Fe6AlGe (P-6m2), neutral Fe vacancy (site 1 of 2), 24-atom cell, from the pure elements
functional: r2SCAN+rVV10
defect formation energy: 1.41 eV

TiMo7 (R-3m, rhombohedral), neutral Ti-on-Mo antisite defect (Ti_{Mo}) (site 2 of 3), 32-atom cell, Ti-rich
functional: DFT-PBEsol
defect formation energy: -0.41 eV

Hg3S2Se (Cm, monoclinic), neutral vacant Hg site (Va_{Hg}) (next to 3 S and 1 Se), 36-atom cell, from the pure elements
functional: DFT (LDA)
remark: doubtful: it includes the strain energy of another functional's geometry
defect formation energy: 2.63 eV

SrPt6Ga4 (P-6m2, hexagonal), neutral C interstitial (C_{i}), 33-atom cell, from the pure elements
functional: DFT-HSE06
remark: doubtful: it includes the strain energy of another functional's geometry
defect formation energy: 3.66 eV

K3BiAs6Se12 (P-3, trigonal), neutral Se-on-As antisite defect (Se_{As}), 44-atom cell, from the pure elements
functional: MACE-MPA-0 (machine-learned potential)
defect formation energy: 0.87 eV

Ca3ZrTa3N8 (R-3m, rhombohedral), neutral vacant Ta site (Va_{Ta}), 30-atom cell, from the pure elements
functional: DFT-r2SCAN
defect formation energy: 10.00 eV

YPt9Ga2 (P4/mmm, tetragonal), neutral vacant Pt site (Va_{Pt}) (site 4 of 4), 24-atom cell, from the pure elements
functional: TM
remark: doubtful: it includes the strain energy of another functional's geometry
defect formation energy: 1.76 eV

Pb3Sn3Se2Te4 (Cm, monoclinic), neutral vacant Pb site (Va_{Pb}) (site 1 of 3), 36-atom cell, from the pure elements
functional: DFT-PBEsol
remark: doubtful
defect formation energy: 1.05 eV

FeCoNiB3 (Cm), neutral Ni vacancy (site 1 of 2), 36-atom cell, from the pure elements
functional: DFT-r2SCAN
defect formation energy: 1.76 eV

TiTaC2 (P4/mmm, tetragonal), neutral vacant Ti site (Va_{Ti}), 32-atom cell, from the pure elements
functional: DFT-r2SCAN
defect formation energy: 6.34 eV

Y4AuGaO (P2_1/m, monoclinic), neutral vacant Au site (Va_{Au}), 28-atom cell, from the pure elements
functional: r2SCAN+SOC
remark: doubtful: it includes the strain energy of another functional's geometry
defect formation energy: 3.26 eV

potassium aurate (KAuO2) (Cmcm, orthorhombic), neutral vacant K site (Va_{K}), 48-atom cell, from the pure elements
functional: r2SCAN+D3(BJ)
remark: doubtful: it includes the strain energy of another functional's geometry
defect formation energy: 4.28 eV

CrMnNi6 (P4/mmm, tetragonal), neutral vacant Ni site (Va_{Ni}) (next to 4 Cr and 8 Ni), 32-atom cell, from the pure elements
functional: MACE-MPA-0 (machine-learned potential)
defect formation energy: 1.88 eV

In7GaP4As4 (Pmm2, orthorhombic), neutral O interstitial (O_{i}), 32-atom cell, from the pure elements
functional: MACE-MPA-0+D3(BJ) (machine-learned potential)
defect formation energy: -1.64 eV

silver bismuth tungstate (AgBiW2O8) (I-4, tetragonal), neutral Li interstitial (Li_{i}), 24-atom cell, from the pure elements
functional: DFT (LDA)
remark: doubtful: it includes the strain energy of another functional's geometry
defect formation energy: -1.23 eV

Au6AgSn5 (Pm, monoclinic), neutral vacant Sn site (Va_{Sn}) (site 5 of 5), 24-atom cell, from the pure elements
functional: DFT-HSE06
remark: doubtful: it includes the strain energy of another functional's geometry
defect formation energy: 1.24 eV

SrAl3Si (I4mm, tetragonal), neutral vacant Si site (Va_{Si}), 45-atom cell, from the pure elements
functional: DFT-HSE06
remark: doubtful: it includes the strain energy of another functional's geometry
defect formation energy: 0.95 eV

Ta2CN (P-3m1, trigonal), neutral vacant C site (Va_{C}), 32-atom cell, from the pure elements
functional: optB88-vdW
remark: doubtful: it includes the strain energy of another functional's geometry
defect formation energy: 1.74 eV

SrCd2Ge2 (I4/mmm), neutral C interstitial, 25-atom cell, from the pure elements
functional: r2SCAN+SOC
defect formation energy: 2.75 eV

Ba2MgGa4Al3 (P-4m2), neutral Ba vacancy, 30-atom cell, from the pure elements
functional: PET-MAD-S 1.6 (machine-learned potential)
defect formation energy: 3.42 eV

Co8Ge (I4/mmm, tetragonal), neutral H interstitial (H_{i}), 27-atom cell, Co-rich
functional: BEEF-vdW
remark: doubtful: it includes the strain energy of another functional's geometry
defect formation energy: 0.33 eV

La2AsTe (P4/mmm, tetragonal), neutral Te-on-As antisite defect (Te_{As}), 32-atom cell, from the pure elements
functional: OFR2
remark: doubtful: it includes the strain energy of another functional's geometry
defect formation energy: -0.36 eV

PdZn3 (C2/m), neutral Zn vacancy (site 3 of 3), 32-atom cell, Pd-rich
functional: r2SCAN+rVV10
remark: doubtful
defect formation energy: 0.43 eV

NiAg2Cu4 (I4mm), neutral Ni-on-Cu antisite (next to 12 Cu and 1 Ni), 35-atom cell, from the pure elements
functional: DFT-PBEsol
defect formation energy: 0.08 eV

La2YSn (P4/mmm), neutral Y-on-Sn antisite, 32-atom cell, from the pure elements
functional: r2SCAN+D3(BJ)-ATM
defect formation energy: 2.97 eV

Zr8ZnN4 (P-1), neutral Zn interstitial, 26-atom cell, from the pure elements
functional: PET-OMat-S (machine-learned potential)
defect formation energy: 1.31 eV

La4Ag2O (I4/mmm, tetragonal), neutral La-on-Ag antisite defect (La_{Ag}), 35-atom cell, from the pure elements
functional: DFT-PBEsol
defect formation energy: 1.27 eV

GdPd2O4 (I41/a), neutral C interstitial, 28-atom cell, from the pure elements
functional: DFT-HSE06
remark: doubtful: it includes the strain energy of another functional's geometry
defect formation energy: 1.06 eV

Hf6C5 (R-3m, rhombohedral), neutral native Hf interstitial (Hf_{i}), 33-atom cell, C-rich
functional: GAM
remark: doubtful: it includes the strain energy of another functional's geometry
defect formation energy: 3.35 eV

WCrFeAl (F-43m), neutral Cr-on-Al antisite, 32-atom cell, from the pure elements
functional: OFR2
remark: doubtful: it includes the strain energy of another functional's geometry
defect formation energy: 0.36 eV

TiTa2W5 (I4/mmm, tetragonal), neutral vacant Ti site (Va_{Ti}), 32-atom cell, from the pure elements
functional: SG4
remark: doubtful: it includes the strain energy of another functional's geometry
defect formation energy: 4.61 eV

Pt2Pd5Al (Pbam, orthorhombic), neutral vacant Pt site (Va_{Pt}), 32-atom cell, from the pure elements
functional: r2SCAN+SOC
remark: doubtful: it includes the strain energy of another functional's geometry
defect formation energy: 1.34 eV